Au₃Mg [I4/mmm], uniaxial strain ∥ [001]: +2%; MACE-MPA-0 (machine-learned potential); energy relative to the unstrained cell 1.267 meV/atom; uniaxial stress, positive in tension 1.175 GPa
Sr2MgH6 [P-3m1], +2% uniaxial strain along [11-20], other dimensions held; hybrid DFT (HSE06); theoretical band gap 3.63 eV
UAuP2 [I4/mmm]; PET-OMat-S (machine-learned potential); energy of formation -0.56 eV per atom
CdO₇Si₂Ti [C2], lattice fixed to that of CdZrSi₂O₇; GW (G0W0 from HSE06); theoretical smallest direct gap 5.192 eV; median energy of the optical transitions 10.82 eV
Fe6AlGaSi4 [P6/mmm]; r²SCAN+rVV10; net moment 0.80 μB per atom
HgSe₄Zn₃ [Pmm2]; Stillinger-Weber (force field); volume 24.0 Å³ per atom
Cu₂O₄Y [I4₁/a], +3% biaxial strain parallel to (001), zero out-of-plane strain; DFT (r2SCAN) (remark: doubtful: the average over energy may be far from the value at the Fermi level itself, and can even change the other way); density of states within about 0.4 eV of the Fermi level 0.234 states/eV per atom
RbYIn2I6 [R3]; LAK (remark: doubtful: it includes the strain energy of another functional's geometry); energy of formation -1.40 eV per atom
Au₂BrI, two-dimensional structure; DFT (PBEsol); theoretical band gap 0.61 eV
PtS₆SnTi [R3], +2% biaxial strain parallel to (0001), zero out-of-plane strain; TASK; theoretical band gap 1.03 eV
C₄HfTi₅ [P3m1], 12 GPa; DFT (PBEsol); volume 11.6 Å³ per atom
Br₃OP [Aem2]; rev-vdW-DF2; mean electron mass 1.37 electron masses
Cd₅HgS₄Se₂ [P3m1]; DFT (PBEsol); theoretical smallest direct gap 0.309 eV
InSe [C2/m], [100] axis strained by +2%, remaining dimensions unchanged; rSCAN; theoretical smallest direct gap 1.610 eV [measured: unstrained InSe (rhombohedral, R3m): smallest direct gap = 1.35 eV]
rhombohedral LaNiO₃, uniaxial strain ∥ [11̄00]: +1.2%; DFT (r2SCAN); mean transverse strain -0.469 %
C8Br8O2Te2 [P-1]; r²SCAN+D3(BJ); volume 23.5 Å³ per atom
GaLiRhZn [Pm], uniaxial strain ∥ [001]: +1.5%; MACE-MPA-0 (machine-learned potential); energy relative to the unstrained cell 1.196 meV/atom; uniaxial stress, positive in tension 1.770 GPa
BBi₂K₃ [C2/c]; DFT (PBEsol); mean electron mass 0.40 electron masses
C₃₀H₂₀ [P1̄], 2 GPa; r²SCAN+D4 (remark: doubtful: the cell isn't fully relaxed); theoretical smallest direct gap 1.541 eV
HfN₈Si₅ [I4̄], (001) biaxial strain, ε = +3%; DFT (r2SCAN); volume 10.6 Å³ per atom
CaIn₂S₄ [I422]; RPA@r²SCAN; energy of formation -1.21 eV per atom
AlN₄ScY₂ [C2/m], uniaxial strain ∥ [010]: +1%; DFT (LDA); volume 11.8 Å³ per atom
Zr2Co2Ni [Immm], +0.8% biaxial strain in the (001) plane; DFT (r2SCAN); longest distance from Co to its first shell of neighbours 2.804 Å; strain normal to the (001) plane -0.975 %
K2Cu [P6/mmm]; DFT (LDA) (remark: without LO-TO splitting); top optical phonon 146 cm⁻¹